First-principles data

* Pt8As [I4/mmm, #139]: r²SCAN (remark: metallic, and in good metals electrons carry most of the heat) bulk over shear modulus 5.01, longitudinal sound speed 4.00 km/s, transverse sound speed 1.59 km/s, mean sound speed 1.80 km/s, Debye temperature 215 K, minimum lattice thermal conductivity 0.64 W/(m K)
* ordered Sr0.8Ca0.2F2 [I4/m, #87]: r²SCAN bulk over shear modulus 2.12, longitudinal sound speed 5.51 km/s, transverse sound speed 2.97 km/s, mean sound speed 3.31 km/s, Debye temperature 394 K, minimum lattice thermal conductivity 1.0 W/(m K)
* Sc3CoCu2 [Cmmm, #65]: r²SCAN (remark: metallic, and in good metals electrons carry most of the heat) bulk over shear modulus 2.23, longitudinal sound speed 5.32 km/s, transverse sound speed 2.82 km/s, mean sound speed 3.15 km/s, Debye temperature 369 K, minimum lattice thermal conductivity 0.94 W/(m K)
* Sr2IrCu [R3m, #160]: r2SCAN+rVV10 (remark: metallic, and in good metals electrons carry most of the heat) bulk over shear modulus 2.42, longitudinal sound speed 2.91 km/s, transverse sound speed 1.50 km/s, mean sound speed 1.68 km/s, Debye temperature 161 K, minimum lattice thermal conductivity 0.34 W/(m K)
* La5YN5 [C2/m, #12]: r²SCAN (remark: metallic, and in good metals electrons carry most of the heat) bulk over shear modulus 1.63, longitudinal sound speed 5.36 km/s, transverse sound speed 3.11 km/s, mean sound speed 3.46 km/s, Debye temperature 383 K, minimum lattice thermal conductivity 0.89 W/(m K)
* Mg4AgZn3 [R-3m, #166]: r²SCAN (remark: metallic, and in good metals electrons carry most of the heat) bulk over shear modulus 2.31, longitudinal sound speed 4.50 km/s, transverse sound speed 2.36 km/s, mean sound speed 2.64 km/s, Debye temperature 302 K, minimum lattice thermal conductivity 0.76 W/(m K)
* Ir3PdGe4 [Pm, #6]: r²SCAN (remark: metallic, and in good metals electrons carry most of the heat) bulk over shear modulus 2.36, longitudinal sound speed 4.64 km/s, transverse sound speed 2.42 km/s, mean sound speed 2.70 km/s, Debye temperature 321 K, minimum lattice thermal conductivity 0.84 W/(m K)
* Sr8Fe2Ru2O13 [C2/m]: r2SCAN+U bulk over shear modulus 1.88, longitudinal sound speed 5.75 km/s, transverse sound speed 3.21 km/s, mean sound speed 3.57 km/s, Debye temperature 434 K, minimum lattice thermal conductivity 1.1 W/(m K)
* SrCaMnTiO6 [P4mm, #99]: r2SCAN+U bulk over shear modulus 1.58, longitudinal sound speed 8.36 km/s, transverse sound speed 4.90 km/s, mean sound speed 5.43 km/s, Debye temperature 723 K, minimum lattice thermal conductivity 2.0 W/(m K)
* KSb4F13 [I-4]: r²SCAN bulk over shear modulus 1.99, longitudinal sound speed 2.92 km/s, transverse sound speed 1.60 km/s, mean sound speed 1.79 km/s, Debye temperature 210 K, minimum lattice thermal conductivity 0.53 W/(m K)
* WCrSi4 [P4/mmm]: r²SCAN (remark: metallic, and in good metals electrons carry most of the heat) bulk over shear modulus 1.12, longitudinal sound speed 7.98 km/s, transverse sound speed 5.10 km/s, mean sound speed 5.60 km/s, Debye temperature 717 K, minimum lattice thermal conductivity 1.9 W/(m K)
* YSc2Al9 [P4/mmm, #123]: r²SCAN (remark: metallic, and in good metals electrons carry most of the heat) bulk over shear modulus 1.17, longitudinal sound speed 7.63 km/s, transverse sound speed 4.82 km/s, mean sound speed 5.30 km/s, Debye temperature 605 K, minimum lattice thermal conductivity 1.4 W/(m K)
* barium metavanadate [P21/c, #14]: r²SCAN bulk over shear modulus 1.84, longitudinal sound speed 5.15 km/s, transverse sound speed 2.89 km/s, mean sound speed 3.22 km/s, Debye temperature 404 K, minimum lattice thermal conductivity 1.1 W/(m K)
* La3IrS2 [Immm]: r2SCAN+rVV10 (remark: metallic, and in good metals electrons carry most of the heat) bulk over shear modulus 2.34, longitudinal sound speed 4.15 km/s, transverse sound speed 2.17 km/s, mean sound speed 2.42 km/s, Debye temperature 243 K, minimum lattice thermal conductivity 0.54 W/(m K)
* La3Rh2Ag2Si4 [Immm, #71]: r²SCAN (remark: metallic, and in good metals electrons carry most of the heat) bulk over shear modulus 2.01, longitudinal sound speed 5.05 km/s, transverse sound speed 2.76 km/s, mean sound speed 3.08 km/s, Debye temperature 334 K, minimum lattice thermal conductivity 0.78 W/(m K)
* La4InSn3 [Pmm2]: r²SCAN (remark: metallic, and in good metals electrons carry most of the heat) bulk over shear modulus 1.91, longitudinal sound speed 3.83 km/s, transverse sound speed 2.13 km/s, mean sound speed 2.37 km/s, Debye temperature 221 K, minimum lattice thermal conductivity 0.44 W/(m K)
* CuHg2InS4 [Pmn21]: r²SCAN bulk over shear modulus 3.24, longitudinal sound speed 3.81 km/s, transverse sound speed 1.78 km/s, mean sound speed 2.01 km/s, Debye temperature 208 K, minimum lattice thermal conductivity 0.50 W/(m K)
* Lu6Mn23 [Fm-3m]: r²SCAN (remark: metallic, and in good metals electrons carry most of the heat) bulk over shear modulus 1.08, longitudinal sound speed 4.53 km/s, transverse sound speed 2.92 km/s, mean sound speed 3.20 km/s, Debye temperature 371 K, minimum lattice thermal conductivity 0.87 W/(m K)
* Hf5S8 [C2/m, #12]: r²SCAN (remark: metallic, and in good metals electrons carry most of the heat) bulk over shear modulus 1.64, longitudinal sound speed 4.43 km/s, transverse sound speed 2.57 km/s, mean sound speed 2.85 km/s, Debye temperature 308 K, minimum lattice thermal conductivity 0.70 W/(m K)
* NiPd7Pt4 [P-3m1, #164]: r²SCAN (remark: metallic, and in good metals electrons carry most of the heat) bulk over shear modulus 3.34, longitudinal sound speed 4.45 km/s, transverse sound speed 2.06 km/s, mean sound speed 2.32 km/s, Debye temperature 281 K, minimum lattice thermal conductivity 0.79 W/(m K)
* ZnIrF6 [P-31c, #163]: r²SCAN bulk over shear modulus 3.27, longitudinal sound speed 3.32 km/s, transverse sound speed 1.55 km/s, mean sound speed 1.74 km/s, Debye temperature 225 K, minimum lattice thermal conductivity 0.67 W/(m K)
* calcium pyroniobate [Cmc21, #36]: r²SCAN bulk over shear modulus 2.15, longitudinal sound speed 6.53 km/s, transverse sound speed 3.50 km/s, mean sound speed 3.91 km/s, Debye temperature 495 K, minimum lattice thermal conductivity 1.4 W/(m K)
* Ir2VAl [P4/mmm, #123]: r²SCAN (remark: metallic, and in good metals electrons carry most of the heat) bulk over shear modulus 1.80, longitudinal sound speed 5.68 km/s, transverse sound speed 3.21 km/s, mean sound speed 3.57 km/s, Debye temperature 445 K, minimum lattice thermal conductivity 1.2 W/(m K)
* SrNiSi2 [Cmcm, #63]: r²SCAN (remark: metallic, and in good metals electrons carry most of the heat) bulk over shear modulus 1.60, longitudinal sound speed 5.98 km/s, transverse sound speed 3.49 km/s, mean sound speed 3.87 km/s, Debye temperature 438 K, minimum lattice thermal conductivity 1.0 W/(m K)
* Zr6RhAl2 [P-62m, #189]: r²SCAN (remark: metallic, and in good metals electrons carry most of the heat) bulk over shear modulus 1.97, longitudinal sound speed 5.46 km/s, transverse sound speed 3.00 km/s, mean sound speed 3.35 km/s, Debye temperature 363 K, minimum lattice thermal conductivity 0.85 W/(m K)
* CoRuZnGe [F-43m, #216]: r²SCAN (remark: metallic, and in good metals electrons carry most of the heat) bulk over shear modulus 2.18, longitudinal sound speed 5.51 km/s, transverse sound speed 2.94 km/s, mean sound speed 3.28 km/s, Debye temperature 420 K, minimum lattice thermal conductivity 1.2 W/(m K)
* ScTaFeRu [P4mm]: r²SCAN (remark: metallic, and in good metals electrons carry most of the heat) bulk over shear modulus 1.82, longitudinal sound speed 5.41 km/s, transverse sound speed 3.04 km/s, mean sound speed 3.39 km/s, Debye temperature 405 K, minimum lattice thermal conductivity 1.0 W/(m K)
* SrCa2TeO6 [P21/c, #14]: r²SCAN bulk over shear modulus 1.79, longitudinal sound speed 6.34 km/s, transverse sound speed 3.59 km/s, mean sound speed 3.99 km/s, Debye temperature 495 K, minimum lattice thermal conductivity 1.3 W/(m K)
* Au(O2)F [C2221, #20]: r2SCAN+rVV10 bulk over shear modulus 2.97, longitudinal sound speed 2.92 km/s, transverse sound speed 1.41 km/s, mean sound speed 1.59 km/s, Debye temperature 198 K, minimum lattice thermal conductivity 0.57 W/(m K)
* BaIr4In2Ge4 [I-42m, #121]: r²SCAN bulk over shear modulus 1.68, longitudinal sound speed 4.80 km/s, transverse sound speed 2.76 km/s, mean sound speed 3.07 km/s, Debye temperature 339 K, minimum lattice thermal conductivity 0.79 W/(m K)
* VPO4 [Pnma]: r2SCAN+U bulk over shear modulus 1.75, longitudinal sound speed 7.58 km/s, transverse sound speed 4.32 km/s, mean sound speed 4.80 km/s, Debye temperature 642 K, minimum lattice thermal conductivity 1.8 W/(m K)
* SrNi2In9 [P6/mmm, #191]: r²SCAN (remark: metallic, and in good metals electrons carry most of the heat) bulk over shear modulus 3.80, longitudinal sound speed 3.28 km/s, transverse sound speed 1.45 km/s, mean sound speed 1.63 km/s, Debye temperature 169 K, minimum lattice thermal conductivity 0.42 W/(m K)